Simulation summary

- zinc-blende gallium arsenide, complex of Ga-site Sn and a Ga-site vacancy, global-minimum configuration found for each charge state: HSE06 (remark: it may have changed its form) thermodynamic transition level 0/-1 above the valence band edge for -2% biaxial strain on (001), in the most stable defect orientation 0.217 eV
- cubic diamond (carbon), complex of a substitutional Al atom and a substitutional N atom, global-minimum configuration found for each charge state: HSE06 (remark: a charge isn't stable at this strain) thermodynamic transition level +1/0 above the valence band edge for -2% biaxial strain on (001), in the most stable defect orientation -0.030 eV, thermodynamic transition level +1/0 above the valence band edge for +2% biaxial strain on (001), in the most stable defect orientation -0.145 eV, CTL (+1/0) from the valence band edge at +1% strain, [110] uniaxial loading, most favourable orientation -0.013 eV